Simulation summary

methylated a-SiO2 (SiOCH model) with 2.8 Si-CH3 and 1.4 OH per nm², reaction nPrCOOH → C4H7O2* + H* (by O-H scission, opening one of the surface's Si-O bonds; nPrCOOH = butanoic acid), supercell area 1.45 nm², p_gas = 10 Pa by transition-state theory on rev-vdW-DF2//r2SCAN+rVV10 (remark: this method missed its lab check on sticking probabilities; one patch of a glass that a learned potential made; the product can fall back, so it assumes a further step that takes 1 s; the slab may have a lower form; with estimated vibrations) → log10 of the net rate per site in s⁻¹ at 150 °C, ignoring competing reactions -16.9, log10 of the net rate per site in s⁻¹ at 250 °C, ignoring competing reactions -16.5, log10 of the net rate per site in s⁻¹ at 350 °C, ignoring competing reactions -16.2, log10 of the net rate per site in s⁻¹ at 450 °C, ignoring competing reactions -16.0
bare Ru(0001) slab, reaction [I]* + Hf(NMe2)4 → NMe2* + [I]Hf(NMe2)3* (Hf(NMe2)4 = tetrakis(dimethylamido)hafnium) at a full inhibitor layer of iodoethane (bound by EtI → C2H4* + I* + ½ H2; 2.5 per nm²), less one molecule per cell,, supercell area 1.57 nm², p_gas = 10 Pa by transition-state theory on rev-vdW-DF2//r2SCAN+rVV10 (remark: not checked against measurements; the product can fall back, so it assumes a further step that takes 1 s; with estimated vibrations) → log10 of the net rate per site in s⁻¹ at 150 °C, ignoring competing reactions -13.8, log10 of the net rate per site in s⁻¹ at 250 °C, ignoring competing reactions -15.0, log10 of the net rate per site in s⁻¹ at 350 °C, ignoring competing reactions -15.8
a-Si3N4 with an areal density of 4.3 per nm² for NH2 and 4.3 per nm² for NH, reaction RuO4 → RuO4* (in which the surface's Si-N bond parts) at a full inhibitor layer of hexafluoroacetylacetone (enol) (bound by Hhfac + NH2* → C5HO2F6* + NH3; 1.7 per nm²), supercell area 1.16 nm², p_gas = 10 Pa by transition-state theory on r2SCAN+rVV10 (remark: not checked against measurements; a structure isn't fully relaxed; from a constrained structure, not a true saddle; its edge-sharing tetrahedra may be unusually reactive; one patch of a glass that a learned potential made; the final products' energy is unknown; the slab has a lower form; with estimated vibrations) → log10 of the net rate per site in s⁻¹ at 150 °C, ignoring competing reactions -29.0, log10 of the net rate per site in s⁻¹ at 250 °C, ignoring competing reactions -23.3, log10 of the net rate per site in s⁻¹ at 350 °C, ignoring competing reactions -19.4